compound; case; functional; remark; thermodynamic threshold energy at 0 K [eV]
gas-phase dissociative electron attachment e⁻ + LaCp2(SH) → LaCp(SH) + Cp⁻; -; ωB97M-V//ωB97X-D3(BJ); not checked against measurements; 2.79
gas-phase dissociative electron attachment e⁻ + P(NH2)(NHtBu)2 → P(NHtBu)2⁻ + NH2; -; PBE0-D3(BJ)//ωB97X-D3(BJ); not checked against measurements; 2.77
gas-phase e⁻ + Pt(CO)₂(OC4H8) → [Pt(CO)₂]⁺ + OC4H8 + 2 e⁻; thf: tetrahydrofuran; r2SCAN-D4//ωB97X-D3(BJ); not checked against measurements; 9.74
gas-phase dissociative electron attachment e⁻ + Zr(NMe2)3(O2CH) → Zr(NMe2)3 + O2CH⁻; -; B2GP-PLYP-D3(BJ)//ωB97X-D3(BJ); not checked against measurements; 2.32
gas-phase ion-pair formation e⁻ + Co(CO)(NO)(NCMe) → Co(CO)(NCMe)⁺ + NO⁻ + e⁻; NCMe: acetonitrile; CCSD(T)//ωB97X-D3(BJ); "not checked against measurements; some of this molecule's thresholds have a large triples correction"; 7.63
gas-phase dissociative ionization e⁻ + Ta(NMe2)3 → Ta(NMe2)2 + NMe2⁺ (rearranged) + 2 e⁻; -; ωB97M-V//ωB97X-D3(BJ); not checked against measurements; 9.43
the gas-phase ion-pair formation e⁻ + guan → (CH3)2CHNCNCH(CH3)2⁻ + NMe2⁺ (rearranged) + e⁻; parent molecule: the neutral radical of the N,N'-diisopropyl-2-dimethylamidoguanidinato ligand; ωB97M-V//ωB97X-D3(BJ); not checked against measurements; 6.98
gas-phase ion-pair formation e⁻ + Ir(NMe2)3 → Ir(NMe2)2⁻ + NMe2⁺ (rearranged) + e⁻; -; ωB97M-V//ωB97X-D3(BJ); not checked against measurements; 7.61
gas-phase dissociative ionization e⁻ + AlMe2(OtBu) → AlMe(OtBu) + CH3⁺ + 2 e⁻; -; CCSD(T)//ωB97X-D3(BJ); not checked against measurements; 13.34
gas-phase dissociative electron attachment e⁻ + AlMe2(CH2Ph) → AlMe2⁻ + CH2Ph; -; CCSD(T)//ωB97X-D3(BJ); not checked against measurements; 2.11
the gas-phase dissociative electron attachment e⁻ + Sc(NMe2)3 → Sc(NMe2)2 + NMe2⁻; -; r2SCAN-D4//ωB97X-D3(BJ); not checked against measurements; 3.09
gas-phase ion-pair formation e⁻ + BMe2(dmp) → BMe(dmp)⁺ + CH3⁻ + e⁻; dmp: 3-dimethylaminopropyl; r2SCAN-D4//ωB97X-D3(BJ); not checked against measurements; 8.04
gas-phase dissociative ionization e⁻ + SnCl(NMe2) → SnCl + NMe2⁺ (rearranged) + 2 e⁻; -; CCSD(T)//ωB97X-D3(BJ); not checked against measurements; 8.61
the gas-phase dissociative ionization e⁻ + InMe2(NEtMe) → InMe2 + NEtMe⁺ (rearranged) + 2 e⁻; -; CCSD(T)//ωB97X-D3(BJ); not checked against measurements; 8.02
gas-phase dissociative ionization e⁻ + Te(NEt2)(OH) → Te(OH)⁺ + NEt2 + 2 e⁻; -; r2SCAN-D4//ωB97X-D3(BJ); not checked against measurements; 10.30
gas-phase dissociative electron attachment e⁻ + Mg(OH)(Me-amd) → Mg(Me-amd) + OH⁻; Me-amd: N,N'-dimethylacetamidinato; r2SCAN-D4//ωB97X-D3(BJ); not checked against measurements; 3.10
gas-phase dissociative electron attachment e⁻ + La(NEtMe)2(OH) → La(NEtMe)2 + OH⁻; -; ωB97M-V//ωB97X-D3(BJ); not checked against measurements; 3.64
gas-phase EI fragmentation WCl₅(NiPr₂) + e⁻ → [NiPr₂]⁺ (rearrangement ion) + WCl₅ + 2e⁻; -; B2GP-PLYP-D3(BJ)//ωB97X-D3(BJ); not checked against measurements; 6.95
gas-phase dissociative electron attachment e⁻ + Ni(OH)(dmap) → Ni(OH) + dmap⁻; dmap: 1-dimethylamino-2-propoxo; r2SCAN-D4//ωB97X-D3(BJ); not checked against measurements; 2.90
gas-phase dissociative ionization e⁻ + Mg(NH2)(OtBu) → Mg(NH2)⁺ + OtBu + 2 e⁻; -; CCSD(T)//ωB97X-D3(BJ); not checked against measurements; 11.43
gas-phase dissociative ionization e⁻ + ScPhCl2 → ScPhCl⁺ + Cl + 2 e⁻; -; r2SCAN-D4//ωB97X-D3(BJ); not checked against measurements; 11.32
the gas-phase dissociative electron attachment e⁻ + Zr(OMe)4 → Zr(OMe)3⁻ + OCH3; -; CCSD(T)//ωB97X-D3(BJ); not checked against measurements; 4.53
gas-phase DI process e⁻ + Co(SiH₃)(CO)₂ → Co(SiH₃)(CO)⁺ + CO + 2e⁻ accompanied by isomerization of the fragment ion; -; PBE0-D3(BJ)//ωB97X-D3(BJ); "not checked against measurements; a ground state's spin is unsure"; 8.60
gas-phase reaction e + SnCl₄(NH₃) → SnCl₃(NH₃) + Cl⁺ + 2e; -; CCSD(T)//ωB97X-D3(BJ); not checked against measurements; 16.35